First-principles data

GGA-PBEsol run on MgLa2Al (P4/mmm, no. 123) finished: resistivity from phonons at 300 K (in the basal plane) = 120.3 μΩ cm, resistivity from phonons at 300 K (along c) = 76.60 μΩ cm, electron-phonon coupling constant λ = 1.074, electrons' mean free path at 300 K = 2.273 nm
HSE06+BSE run on rutile-type ZrO2 (P42/mnm), +3% biaxial strain in the (001) plane finished: binding energy of the lowest direct exciton = 0.438 eV, refractive index at 589 nm with excitons = 2.268; vs experiment: unstrained ZrO2 (phase not stated): refractive index = 2.2 (mean index)